compound & space group & case & method & remark & result \\
\hline
ScRhZn$_4$ intermetallic & F-43m & neutral B interstitial, 24-atom cell & DFT (r2SCAN) & - & maximum atomic displacement in the host lattice 0.534 Å \\
cobalt(II) fluorosulfate & P-3 & - & r2SCAN+rVV10 & doubtful & reciprocal of the direction-averaged inverse hole effective mass 7.175 m₀ \\